Calculated properties

| formula | system | method | remark | result |
|---|---|---|---|---|
| reaction Ni(CH3CH(CH2)NCHCHNCH(CH3)CH3)(iPr-dad)* → Ni(iPr-dad)* + CH3CH(CH2)NCHCHNCH(CH3)CH3* on Ni-terminated δ-Ni2Si(100) (axes b < a < c) | iPr-dad: 1,4-diisopropyl-1,4-diazabutadiene | optB88-vdW//rev-vdW-DF2 | this method puts whole depositions too far uphill | reaction energy at infinite separation of the adsorbed species -0.50 eV |
| Ru(0001) at a terrace loading of 1.0 Cl/nm² | etch step *RuOCl2 + *Cl → RuOCl3(g) (the Ru is an adatom, and takes Cl from the terrace), periodic surface cell, 1.01 nm² in area | RPBE//r2SCAN+rVV10 | not checked against measurements | reaction energy to the most stable adsorbed product state found 0.42 eV |
| surface reaction CCHCHCHCCC_ads → CCHCHCHC_ads + C2_ads at the Al/Co-terminated (110) surface of CoAl | - | RPBE//rev-vdW-DF2 | not checked against measurements; the program warned about an electronic state | reaction energy at infinite separation of the adsorbed species -0.79 eV |
| H2* → 2 H* on CO-precovered Mo(110) (7.1 CO/nm²) | slab area 1.12 × 10⁻¹⁴ cm² per cell | optB88-vdW//rev-vdW-DF2 | not checked against measurements | reaction energy at infinite separation of the adsorbed species -0.79 eV |